DFT results

BiSbTe3 in P1, neutral bismuth vacancy defect (Vac_Bi) (site 1 of 3), 30-atom cell, from the pure elements | LDA (remark: doubtful: it includes the strain energy of another functional's geometry) | defect formation energy 2.09 eV
Li8TiO6 in P63cm, neutral oxygen vacancy defect (Vac_O) (next to 6 Li and 1 Ti), 30-atom cell, from the pure elements | PBE (remark: doubtful: it includes the strain energy of another functional's geometry) | defect formation energy 6.13 eV
WMo2Si6 in C222, neutral W-on-Mo antisite, 36-atom cell, from the pure elements | PET-OMat-S (machine-learned potential) | defect formation energy 0.56 eV
ordered W0.25Mo0.75SSe in P3m1, neutral selenium antisite on the molybdenum site (Se_Mo) (next to 6 S), 36-atom cell, from the pure elements | PBE+D3(BJ) | defect formation energy 5.55 eV
ordered Mg0.5Cd0.25Hg0.25Te in Pm, neutral tellurium antisite on the mercury site (Te_Hg), 32-atom cell, from the pure elements | PET-OMat-S (machine-learned potential) | defect formation energy 1.47 eV
YRu2Si2 in I4/mmm, neutral silicon vacancy defect (Vac_Si), 25-atom cell, from the pure elements | rev-vdW-DF2 (remark: doubtful: it includes the strain energy of another functional's geometry) | defect formation energy 4.48 eV
HfZrCN in P4/mmm, neutral zirconium vacancy defect (Vac_Zr), 32-atom cell, from the pure elements | optB86b-vdW (remark: doubtful: it includes the strain energy of another functional's geometry) | defect formation energy 6.43 eV
Ga2AlN3 in Imm2, neutral oxygen at an interstitial site (O_i), 30-atom cell, from the pure elements | PBEsol | defect formation energy 1.23 eV